Simulation summary

With LDA, we obtain for In2Al5P3Bi4 (#160) a volume per atom of 28 Å^3/atom.
With PBEsol, we obtain for MnTiNbAu (#99) (remark: without LO-TO splitting) a maximum zone-center phonon frequency (no LO-TO splitting) of 255 cm⁻¹.
Calculations on Eu4MgSe2Te3 (#160) with MACE-MPA-0 (machine-learned potential) yield a minimum optical phonon frequency ω_min at the Γ point (imaginary modes negative) of 33.30 cm⁻¹.
With r²SCAN, we obtain for KNaCa2Br6 (#146) a volume per atom of 33 Å^3/atom.